{"compound": "silicon-oxygen glass (93 at.% Si and 7 at.% O, density 2.376 g/cm³)", "method": "r2SCAN+rVV10", "remark": "a learned potential made the glass", "calculated pressure [GPa]": 1.6}